crystal, system, method, result
the third intermediate in the aqueous cleavage of the Si-C bond of Si(OH)3-CH2SiH3 (a cluster model of SiC or SiCO) by acid hydrolysis with H3O⁺, "3 further explicit waters, etchant at 1 mol/L, dissociative path; at this point: with the bond broken and nothing in its place", B3LYP-D4/C-PCM, Si–C distance to the leaving group 3.731 angstrom
the intermediate in the aqueous cleavage of the Si-C bond of Si(CH2SiH3)2(OH)-CH2SiH3 (a cluster model of SiC or SiCO) by HF2⁻, "3 further explicit waters, etchant at 1 mol/L, associative path; at this point: adduct", B3LYP-D4/C-PCM, Si–C distance to the leaving group 1.888 angstrom; length of the new Si-F bond 1.907 angstrom; angle between the newly formed bond and the leaving-group bond 88 °
second transition state in the aqueous cleavage of the Si-C bond of Si(OH)2-CH2 in the ring Si(OH)2CH2(SiH2CH2)2 (a cluster model of SiC or SiCO) by F⁻, "3 further explicit waters, etchant at 1 mol/L, associative path; at this point: Si-C breaks and H transfer", B3LYP-D4/C-PCM, Si–C distance to the leaving group 2.815 angstrom; magnitude of the unstable-mode frequency 281 cm⁻¹
"second transition state in the aqueous cleavage of the Si-C bond of Si(OH)3-CH2OH (a cluster model of a low-k film, as made or after a plasma) by water", "3 further explicit waters, in pure water, associative path; at this point: Si-C breaks and H transfer", B3LYP-D4/C-PCM, Si–C distance to the leaving group 2.774 angstrom; magnitude of the unstable-mode frequency 278 cm⁻¹
gaseous Si(nBu)F3, name: butyltrifluorosilane, ωB97X-D3(BJ), Si–C distance (center to ligand) 1.834 angstrom; Si–F distance (center to ligand) 1.586 angstrom; C-Si-F bond angle 112 °; F–Si–F angle 107 °
gaseous SiEtCl2⁺, "singlet, cation of: dichloro(ethyl)silicon", ωB97X-D3(BJ), Si–C distance (center to ligand) 1.823 angstrom; Si–Cl distance (center to ligand) 1.958 angstrom; min ∠C-Si-Cl 121 °; θ_max(C–Si–Cl) 122 °; Cl–Si–Cl angle 117 °
the first transition state in the aqueous cleavage of the Si-C bond of SiF3-CH3 (a cluster model of a low-k organosilicate) by acid hydrolysis with H3O⁺, "2 further explicit waters, etchant at 1 mol/L, associative path; at this point: Si-O forms", B3LYP-D4/C-PCM, Si–C distance to the leaving group 1.833 angstrom; magnitude of the unstable-mode frequency 112 cm⁻¹; forming Si–O bond distance 2.230 angstrom; angle θ between the incipient bond and the bond to the leaving group (LG) 84 °
intermediate in the aqueous cleavage of the Si-C bond of Si(OH)3-CH3 (a cluster model of a low-k organosilicate) by acid hydrolysis with H3O⁺, "3 further explicit waters, etchant at 1 mol/L, dissociative path; at this point: with the bond broken and nothing in its place", B3LYP-D4/C-PCM, Si–C distance to the leaving group 3.040 angstrom
gaseous SiMeBr3, name: tribromo(methyl)silane, ωB97X-D3(BJ), d(Si–C) 1.844 angstrom; Si–Br distance (center to ligand) 2.197 angstrom; smallest Br–Si–Br bond angle 108 °; largest angle subtended at Si by two Br atoms 109 °; min ∠Br-Si-C 110 °; θ_max(Br–Si–C) 111 °
transition state for the gas-phase ligand-exchange reaction Al(CH3)2Cl + SiH2Cl2 → AlH(CH3)Cl + SiHCl2CH3, singlet path, ωB97X-D3(BJ), forming Si–C bond length 2.22 angstrom; Mayer bond order of the developing silicon–carbon bond 0.57
second transition state in the aqueous cleavage of the Si-C bond of SiF3-CH3 (a cluster model of a low-k organosilicate) by HF2⁻, "1 further explicit water, etchant at 1 mol/L, associative path; at this point: Si-F forms, Si-C breaks and 2 H transfers", B3LYP-D4/C-PCM, Si–C distance to the leaving group 2.153 angstrom; magnitude of the unstable-mode frequency 1153 cm⁻¹; forming Si–F bond distance 1.738 angstrom; angle θ between the incipient bond and the bond to the leaving group (LG) 93 °
transition state for the gas-phase ligand-exchange reaction SiCl(CH3)3 + Si2H6 → SiHCl(CH3)2 + CH3SiH2SiH3, singlet path, ωB97X-D3(BJ), Si-C distance (breaking bond) 2.12 angstrom; Si-C Mayer bond order (breaking bond) 0.59; Si-H distance (breaking bond) 1.73 angstrom; Si-H Mayer bond order (breaking bond) 0.35; forming Si–H bond length 1.65 angstrom; Mayer bond order of the developing silicon–hydrogen bond 0.49